| crystal | space group | system | theory | remark | result |
|---|---|---|---|---|---|
| monoclinic hafnia | P21/c, no. 14 | gold-for-hafnium substitution, charge 0, spin 1/2, about C1 symmetry, nucleus: O with 2 Hf at 2.07 to 2.10 Å and 1 O at 2.36 Å, with the most spin | HSE | this charge is never the stable one | smallest-magnitude principal value of the ¹⁷O hyperfine tensor 71.8 MHz; ¹⁷O principal hyperfine coupling constant (middle by magnitude) 74.0 MHz; largest-magnitude principal value of the ¹⁷O hyperfine tensor -283 MHz; core contribution to the ¹⁷O Fermi contact term 102 MHz |
| O in an interstitial site at the commensurate RuAl(110)/TiN(111) interface with N termination on the TiN side | - | most stable solute position, Γ = 1/1.64 atoms/nm², 13:21 interface supercell, twisted by 11.3°, TiN lattice strained 1.7% and -1.2% | r²SCAN | an idealized interface, with no sites tried inside the TiN | nearest Al neighbor distance of the O solute 1.77 Å; nearest Ru neighbor distance of the O solute 2.03 Å; Q_Bader(O solute) -1.45 e; Voronoi atomic volume of segregated O 8.8 Å³ |
| gaseous Si(O)MeCl⁻ | - | doublet, anion of: chloro(methyl)oxosilicon | ωB97X-D3(BJ) | - | Hirshfeld partial charge on silicon 0.11 e; Hirshfeld partial charge on oxygen -0.59 e; methyl ligand Hirshfeld charge q(Me) -0.20 e; Hirshfeld partial charge on chlorine -0.32 e; Hirshfeld spin density on Si 0.63; Hirshfeld spin density on O 0.16 |
| the gas-phase dissociation TiH2Cl⁺ (rearranged) → TiHCl⁺ + H | - | - | ωB97M-V//ωB97X-D3(BJ) | not checked against measurements | E_diss at 0 K 2.90 eV |
| (Ba, Mo) co-doped monoclinic HfO2 (P21/c) with 6.25% Ba and 6.25% Mo on the cation sites | - | zero stress, one Hf28Ba2Mo2O64 special quasirandom structure (SQS) | r²SCAN | - | average low-frequency dielectric constant at constant strain 23.2; smallest principal static relative permittivity, strain-clamped 18.1; intermediate principal low-frequency dielectric constant at constant strain, ionic plus electronic 23.9; maximum principal static dielectric constant, strain-clamped 27.6 |
| trigonal yttrium oxyfluoride | - | sulfur-for-fluorine substitution | DD-RSH-CAM | the host's gap may be too wide; this method missed its lab check | ε(1+/1-) − Ev 3.64 eV; Ec − ε(1+/1-) 4.88 eV |
| Si(SiH3)3-F + H2O (aqueous Si-F cleavage assisted by NH3, cluster model of halogen-etched Si) | - | explicit solvation by 3 further H2O, 1 mol dm⁻³ etchant, by an associative mechanism | ωB97M-V/C-PCM//B3LYP-D4 | this method missed its lab check | Gibbs energy change ΔG for forming the prereaction complex from the separated reactants at 25 °C 21.7 kJ/mol; Gibbs free energy of the first transition state (Si-O bond formation and H transfer) relative to the separated reactants at 25 °C 31.3 kJ/mol; free energy of the adduct intermediate relative to the isolated reactants at 25 °C 24.5 kJ/mol; Gibbs energy at 25 °C of the second transition state, where the silicon–fluorine bond breaks, referenced to infinitely separated reactants 37.1 kJ/mol; ΔG of the product complex vs. separated reactants (25 °C) 5.5 kJ/mol |
| Mo(110) (clean surface) | - | reaction EtSH → C2H5S* + H* (by C-H scission; EtSH = ethanethiol), cell footprint 1.12 nm² | optB88-vdW//r2SCAN+rVV10 | r2SCAN+rVV10 missed its lab check on barriers | activation energy from the adsorbed state 0.76 eV; ΔE‡ relative to the separated reactants -0.93 eV |
| otherwise H-saturated Si(110) | - | reaction F* + H* → HF(g) (recombinative desorption) at two bonded surface atoms (Si-F and Si-H), cell cross-section 1.25 nm² parallel to the surface | rev-vdW-DF2//r2SCAN+rVV10 | r2SCAN+rVV10 missed its lab check on barriers | energy barrier 2.89 eV; Ea,rev (from adsorbed products) 0.11 eV; ΔE‡_overall, largest rise from any state to a subsequent one, desorption step included 3.01 eV |
| free-standing (110) slab of tetragonal (P42/nmc) ZrO2 with 4 cation layers | - | both surfaces with 2 × (2 F in place of one O) per 26 Å² cell each, indexed to a 3.6 Å × 3.6 Å × 5.2 Å cell | r2SCAN on r2SCAN+rVV10 geometries | not checked against measurements; the film left that phase as it relaxed, and what it became depends on the search; the bare film was held to its symmetry | ΔE per O → 2 F exchange vs. the bare slab (HF in, H2O out, negative if favorable) -3.068 eV |
| OH adlayer on the Al/Co-terminated CoAl(110) surface | - | 0.91 nm² of surface per periodic cell | r2SCAN+rVV10//rev-vdW-DF2 | not checked against measurements; lies above a mixture of thinner and denser layers in rev-vdW-DF2; the slab's lower magnetic state isn't used | mean formation energy per adsorbate at 6.6 per nm², against H2O(g) and H2(g) -1.02 eV; mean formation energy per adsorbate at 8.8 per nm², against H2O(g) and H2(g) -1.01 eV |
| O vacancy with 2 added H atoms near the amorphous Al2O3/amorphous SiO2 interface | - | at a depth of 1.2 Å in amorphous Al2O3 from interface 1 | HISS | one site in one model; shallow levels aren't counted; the passivant doesn't stay bonded at the defect; a nearby site is lower; a lower state of another sort isn't counted; includes a wider rearrangement of the stack | most stable defect charge state with the Fermi energy at the amorphous Al2O3 valence-band edge 4 e; stable charge state at the CBM of amorphous Al2O3 0.00 e |
| C40 molybdenum disilicide | - | germanium-for-silicon substitution | DD-RSH-CAM | this method missed its lab check | stable dopant charge state q (the only one) 0.00 e |
| interstitial H in amorphous In-Ga oxide (In:Ga = 1:1) | - | mean over sites, Fermi level at the conduction band minimum, against ½H2 | r²SCAN | a learned potential made the glass; not checked against measurements | formation energy of the defect in the +1 charge state -0.89 eV; energy of formation at charge -1, taking only the hydride form for charge -1 1.31 eV |
| O-vacancy defect in a-In-Ga-Zn-O of metal composition In:Ga:Zn = 2:3:1 (atomic) | - | 174-atom supercell, sample 3 | HSE | a learned potential made the glass; not checked against measurements; the RPA puts such levels lower in energy | E_CBM − ε(+2/0), each charge state in its own ground-state site -0.07 eV |
| reaction CH3C(CH2)C(CH2)(CH3)O* + O* → CH3C(CH2)(O)C(CH2)CH2* + OH* on the Ru(10-11) surface | - | - | rev-vdW-DF2 | - | breaking C-H bond distance at the TS 1.48 Å; H-O bond length in the transition state (forming bond) 1.39 Å; absolute value of the transition-state imaginary frequency, frozen slab 1456 cm-1; net adsorbate charge at the transition state from Bader analysis -1.67 e; zero-point energy correction to the forward activation energy -0.19 eV |
| substitutional N on the O site in amorphous Ga-Zn-O (Ga:Zn = 1:1) | - | threefold O site in the pristine host with Ga at 1.79 Å and Zn at 1.90 and 1.95 Å, EF = EC, ½N2 and ½O2 as references | HSE | a learned potential made the glass; not checked against measurements, and a related check on crystals missed; one site in one model; includes a lasting rearrangement of the glass | formation energy of the defect in the +1 charge state 5.88 eV |
| molecular H2 at an interstitial site in a-InGaZnO4 with a reduced density of 5.53 g/cm³ | - | mean over near-void sites | HSE06 (relaxed in HSE06) | a learned potential made the glass; not checked against measurements | lowest activation barrier ΔE‡ for single-step H2 migration (charge 0) 0.60 eV; minimum activation energy for one-step splitting of H2 into one metal-bonded H and one OH group at charge 0 0.71 eV |
| gaseous TiEt2 | - | - | r2SCAN-D4//PBE0-D3(BJ) | - | relative energy of the broken-symmetry singlet (triplet = 0) 32.4 kJ/mol |
| zinc-blende GeSi | - | phosphorus-for-germanium substitution, at the chemical-potential limit giving the lowest formation energy, Δμ(P) = -0.36 eV, Δμ(Ge) = 0 eV (elemental references) | r2SCAN with HSE06 band edges | the defect may not keep this charge in a larger cell; not checked against measurements | formation energy in the -1 charge state with the Fermi level at the valence band maximum 2.68 eV |
| added copper atom in amorphous SiO2 of normal density made by bond switching | - | charge +1, Fermi level at the gap centre, ⟨lowest-energy site⟩ averaged over the simulation cells | HSE06 on r2SCAN geometries | not checked against measurements; the glass is a bond-switching model | solution energy (atomic Cu reference) -1.62 eV |
| NbGa3 | I4/mmm | r2SCAN structure | LAK | - | ρ₀λ product along a (constant mean free path approximation) 64.6 ×10⁻¹⁶ Ω m²; product of bulk resistivity and electron mean free path for current along c, with constant mean free path 45.3 ×10⁻¹⁶ Ω m²; resistivity-mean free path product ρλ in the constant-λ approximation (from the orientationally averaged conductivity) 56.6 ×10⁻¹⁶ Ω m² |
| non-crystalline In–Ga–Zn oxide with [In]:[Ga]:[Zn] = 1:1:4 | - | O atom (neighbours Zn at 2.01 Å (which has 4 O), In at 2.15 Å (5 O), In at 2.16 Å (6 O), Zn at 2.18 Å (5 O)), pristine structure from quench run 2, 1 eV line broadening, absolute energy scale set by the measured peak of ZnO | r2SCAN with half a core hole | such values missed their lab check; a learned potential made the glass | X-ray absorption onset E_onset at the O K edge (0.25 Mb criterion) 531.02 eV; centre of gravity of the oxygen K-edge X-ray absorption spectrum over 528–548 eV 538.42 eV; location of the 1st of 3 maxima in the O K-edge absorption cross-section 533.0 eV; position of the 2nd of 3 oxygen K-edge absorption peaks 537.7 eV; O K-edge XAS peak energy E_peak (3rd of 3) 540.2 eV |
| amorphous In-Zn oxide (In:Zn = 2:1) | - | Zn atom (bonded to 5 O; 3.26 Å from the defect) at an O vacancy holding two H (charge +2; as one H on metal and a hydroxyl; the missing O was bonded to 2 In and 2 Zn; nearest metals In at 2.0 Å, Zn at 2.1 Å, In at 2.7 Å, Zn at 3.3 Å and Zn at 3.4 Å) | r²SCAN | not checked against measurements; a learned potential made the glass; without the cell's charged background, about 0.2 eV higher per unit of positive charge; with the core hole its sign may differ | Zn 1s binding energy shift without final-state effects, relative to the Zn average in the defect-free film -0.30 eV; initial-state chemical shift of the Zn 1s XPS binding energy from the same atom's defect-free value 0.17 eV |